Simulation summary

2H-chromium disulfide (P63/mmc) by r²SCAN -> ΔHf -0.69 eV atom⁻¹
CaCu4O6 (P-1) by r2SCAN+U+rVV10 -> V/N 11.8 Å3/atom
CMgO5Si (Pc) by r2SCAN+rVV10 -> density 2.93 g cm⁻³, formation energy with respect to competing phases 85 meV per atom, atomization energy per atom 6.05 eV atom⁻¹
Ca5MgNaNi3O12 (C2) by r²SCAN -> calculated min. direct gap 0.83 eV
CoRe3(110) (Pm-3n), no spin by GGA-PBEsol -> surface energy 3.39 J/m^2
Ba4FMn2O11SbTa (I41md) by r²SCAN -> shear modulus of elasticity 81 GPa, modulus of elasticity in tension 203 GPa
RuSnSi2As5 (P-1) by r2SCAN+rVV10 -> density 5.58 g cm⁻³, formation energy with respect to competing phases 143 meV per atom, atomization energy per atom 3.99 eV atom⁻¹, density of states at the Fermi level 0.13 per eV per atom
AlFeH6Li (P31c) by the RPA on a reaction (on r2SCAN's orbitals) -> average H2 desorption energy for complete release (RPA) 0.42 eV per molecule
B3K2Na3 (I4/mmm) by r²SCAN -> density 1.10 g cm⁻³, formation energy with respect to competing phases 82 meV per atom, atomization energy per atom 2.91 eV atom⁻¹, density of states at the Fermi level 0.32 per eV per atom
MnRhSi(201) (Pnma) by r²SCAN -> work function φ 4.33 eV
BaCaO5Pd2 (P21212) by r²SCAN -> density 5.69 g cm⁻³, atomization energy per atom 4.65 eV atom⁻¹
InMgPt (P63/mmc) by r²SCAN -> V/N 18.4 Å3/atom